First-principles data

SrIn4S7 (Pmmn) | r2SCAN+rVV10 | average electron effective mass: 0.29 m₀